DFT results

When CsNaZnS₂ (#15) is calculated with r2SCAN+D3(BJ), the harmonic average of the effective mass of holes over crystal directions is 0.906 m₀.